Simulation summary

zincblende carborundum, interstitial As, defects of charge +5 at 1 × 10²⁰ cm⁻³, no scattering by free electrons or holes / r²SCAN + T-matrix and Boltzmann transport (remark: this method missed its lab check on dopants that give free carriers; the defect's scattering is probably a little low) / mean phonon-defect scattering rate (2 THz) 0.59 ns⁻¹ / mean phonon-defect scattering rate (3 THz) 3.4 ns⁻¹ / mean phonon-defect scattering rate (4 THz) 14 ns⁻¹ / mean phonon-defect scattering rate (6 THz) 190 ns⁻¹ / mean phonon-defect scattering rate (8 THz) 240 ns⁻¹ / mean phonon-defect scattering rate (12 THz) 260 ns⁻¹